DFT results

## AlN, nearest-neighbor N(i)–Zr(Al) pair, charge +1, spin 1/2, about C1 symmetry, nucleus: Al with 4 N at 1.79 to 1.86 Å, 1.79 Å from the atom with the most spin
PBEsol on HSE06 geometries results
²⁷Al nuclear quadrupole coupling constant (NQCC): 5.18 MHz
net spin within the atom's Voronoi cell: 0.007 electrons

## hexagonal BN, nearest-neighbor Al(B)–Al(B) pair, at the measured lattice, charge +1, spin 1/2, about C2 symmetry, nucleus: Al with 4 N at 1.75 to 2.02 Å, part of the defect, 1.8 Å from the atom with the most spin, mean of 2 alike
PBEsol on HSE06 geometries results
²⁷Al nuclear quadrupole coupling constant (NQCC): -12.1 MHz
net spin within the atom's Voronoi cell: 0.004 electrons

## theta-Al2O3 in C2/m, nearest-neighbor V(Al)–Hf(Al) pair, charge +1, spin 3/2, on the Al site with 4 O at a mean 1.77 Å and the Al site with 4 O at a mean 1.77 Å, about Cs symmetry, nucleus: Al with 6 O at 1.87 to 2.00 Å, 1.89 Å from the atom with the most spin, mean of 2 alike
r2SCAN on HSE06 geometries results
remark: the ground state is unsure
²⁷Al nuclear quadrupole coupling constant (NQCC): 3.13 MHz
net spin within the atom's Voronoi cell: -0.006 electrons

## monoclinic HfO2 in P21/c, Al on Hf's site next to interstitial Li, charge +1, spin 1/2, about C1 symmetry, nucleus: Al with 5 O at 1.82 to 1.95 Å and 1 Li at 2.41 Å, part of the defect, 1.9 Å from the atom with the most spin
PBEsol on HSE06 geometries results
²⁷Al nuclear quadrupole coupling constant (NQCC): 4.51 MHz
net spin within the atom's Voronoi cell: -0.004 electrons

## HfZrO4 in Pc, Al on Zr's site next to Al on Zr's site, polar orthorhombic phase, Hf and Zr in alternate (001) planes, charge -1, spin 1/2, about C1 symmetry, nucleus: Al with 6 O at 1.87 to 2.04 Å, part of the defect, 1.87 Å from the atom with the most spin
PBEsol on HSE06 geometries results
remark: this charge is never the stable one
²⁷Al nuclear quadrupole coupling constant (NQCC): -5.84 MHz
net spin within the atom's Voronoi cell: -0.006 electrons

## alpha-quartz GeO2 in P3121, nearest-neighbor F(O)–Al(Ge) pair, charge +1, spin 1/2, about C1 symmetry, nucleus: Al with 3 O at 1.68 to 1.82 Å and 1 F at 1.77 Å, part of the defect, 1.82 Å from the atom with the most spin
PBEsol on HSE06 geometries results
remark: HSE06, which gave the structure, may spread the hole too far
²⁷Al nuclear quadrupole coupling constant (NQCC): -16.5 MHz
net spin within the atom's Voronoi cell: -0.010 electrons

## monoclinic O2Zr in P21/c, nearest-neighbor Cl(O)–Al(Zr) pair, charge +1, spin 1/2, on the O site with 3 Zr at a mean 2.09 Å, about C1 symmetry, nucleus: Al with 5 O at 1.81 to 2.04 Å and 1 Cl at 2.31 Å, part of the defect, 3.16 Å from the atom with the most spin
DD-PBE0 on HSE06 geometries results
remark: this charge is never the stable one
²⁷Al nuclear quadrupole coupling constant (NQCC): -4.15 MHz
net spin within the atom's Voronoi cell: -0.001 electrons

## 4H-CSi in P63mc, nearest-neighbor F(C)–Al(Si) pair, 4H polytype, charge +1, spin 1/2, on the hexagonal site of Si and the quasi-cubic site of C, about Cs symmetry, nucleus: Al with 3 C at 1.93 to 1.95 Å and 1 F at 1.95 Å, part of the defect, 3.43 Å from the atom with the most spin
DFT-HSE06 results
remark: this charge is never the stable one
²⁷Al nuclear quadrupole coupling constant (NQCC): 27.4 MHz
quadrupolar asymmetry parameter ηQ: 0.08
net spin within the atom's Voronoi cell: 0.023 electrons
PAW-sphere s spin population of the atom: 0.001 electrons
net p-electron spin within the atom's projector augmented-wave sphere: 0.007 electrons

## quartz (O2Si) in P3221, nearest-neighbor K(i)–Al(Si) pair, charge +1, spin 1/2, about C1 symmetry, nucleus: Al with 4 O at 1.68 to 1.79 Å, part of the defect, 1.79 Å from the atom with the most spin
DFT-HSE06 results
remark: HSE06, which gave the structure, may spread the hole too far
²⁷Al nuclear quadrupole coupling constant (NQCC): 14.0 MHz
quadrupolar asymmetry parameter ηQ: 0.71
net spin within the atom's Voronoi cell: -0.013 electrons
PAW-sphere s spin population of the atom: -0.003 electrons
net p-electron spin within the atom's projector augmented-wave sphere: -0.007 electrons
d-projected spin magnetization within the atom's PAW sphere: -0.003 electrons